Calculated properties

Q: What does PET-OMat-S (machine-learned potential) give for a (001)-oriented surface of CdSb-type ZnAs (d_slab = 11.5 Å)?
A: The γ_surf is 0.4 J m-2.

Q: What does PBEsol give for a (11-20)-oriented surface of delafossite LaCuO2 (d_slab = 7.6 Å)?
A: The γ_surf is 0.8 J m-2.